First-principles data

| formula | space group | system | functional | remark | result |
|---|---|---|---|---|---|
| cubic Laves phase YAl2 | - | yttrium-site zirconium (ZrY), 1 in 8 | rev-vdW-DF2 | - | N(E) within ~0.4 eV of EF 0.484 states/eV per atom |
| TaNbN2 | P-6m2 | - | LDA | - | N(E) within ~0.4 eV of EF 0.097 states/eV per atom |
| Ti6V3WSi6 | P312 | - | PBE | doubtful: the average over energy may be far from the value at the Fermi level itself, and can even change the other way | N(E) within ~0.4 eV of EF 0.710 states/eV per atom |
| FeNi6In | P4/mmm | nickel-site cobalt (CoNi) (next to 4 In and 8 Ni), 8.33% Co | PBEsol | - | N(E) within ~0.4 eV of EF 0.920 states/eV per atom; DOS spin polarization near EF -43.11 %; net spin magnetic moment per cell 11.51 μ_B; maximum local spin moment 2.754 μ_B |
| NaCuAs | P63/mmc | neutral sodium vacancy (VNa), 24-atom cell | r2SCAN | - | N(E) within ~0.4 eV of EF 0.618 states/eV per atom |
| BaPtP | P213 | phosphorus-site tellurium (TeP), 1 in 8 | PBE | - | N(E) within ~0.4 eV of EF 0.416 states/eV per atom |
| La3AlC | Pm-3m | - | LAK | - | N(E) within ~0.4 eV of EF 0.573 states/eV per atom |
| TiNbCN | R3m | neutral Ti-on-Nb antisite, 28-atom cell | PBE | - | N(E) within ~0.4 eV of EF 0.336 states/eV per atom |